r2SCAN+rVV10 with HSE06 band edges gives TeO3(01-12) with a Ge2Sb2Te5(0001) overlayer an E_v(Ge2Sb2Te5) - E_v(TeO3) of 2.42 eV and an E_c(Ge2Sb2Te5) - E_c(TeO3) of -0.39 eV.
r2SCAN+rVV10 with HSE06 band edges gives BaCu2O2(001) with an AgIn5Se8(001) overlayer an E_v(AgIn5Se8) - E_v(BaCu2O2) of -0.89 eV and an E_c(AgIn5Se8) - E_c(BaCu2O2) of -2.30 eV.
HSE predicts that AlInP2(001) [zincblende (100)] with a ZnGeAs2(100) overlayer, fit 3 (remark: not checked against measurements) has an E_v(ZnGeAs2) - E_v(AlInP2) of 0.72 eV and an E_c(ZnGeAs2) - E_c(AlInP2) of -0.42 eV.
r2SCAN+rVV10 with HSE06 band edges predicts that Ba4As2O(001) with a 4H SiC(11-20) overlayer has an E_v(SiC) - E_v(Ba4As2O) of -0.80 eV and an E_c(SiC) - E_c(Ba4As2O) of 1.20 eV.
r2SCAN+rVV10 with HSE06 band edges predicts that P63/mmc MoSe2(0001) on P63/mmc WSe2(0001) has an E_v(MoSe2) - E_v(WSe2) of -0.17 eV and an E_c(MoSe2) - E_c(WSe2) of -0.18 eV. Experimentally, the interface of WSe2 with MoSe2 has a valence band offset of 0.3 eV (in size, atomically thin van der Waals heterostructure, submicrometer ARPES).
r2SCAN+rVV10 predicts that AlAs(100) with a CdGeAs2(100) overlayer, fit 2 (remark: not checked against measurements) has an E_v(CdGeAs2) - E_v(AlAs) of 0.55 eV and an E_c(CdGeAs2) - E_c(AlAs) of -1.01 eV.
r2SCAN+rVV10 with HSE06 band edges predicts that Amm2 BaTiO3(010) on Pnma GeSe(001) has an E_v(BaTiO3) - E_v(GeSe) of -2.62 eV and an E_c(BaTiO3) - E_c(GeSe) of -0.44 eV.
r2SCAN+rVV10 with HSE06 band edges predicts that tetragonal ZrO2(100) with an InGaAs2(100) [zincblende (110)] overlayer has an E_v(InGaAs2) - E_v(ZrO2) of 3.15 eV and an E_c(InGaAs2) - E_c(ZrO2) of -1.99 eV.